Simulation summary

crystal	symmetry	theory	remark	ΔH_mix relative to CdZn4Te5 (Cm) and CdMg4Te5 (Cm) [meV/atom]
ordered Cd0.2Mg0.4Zn0.4Te	Pm, no. 6	HSE06	doubtful: it includes the strain energy of another functional's geometry	9.356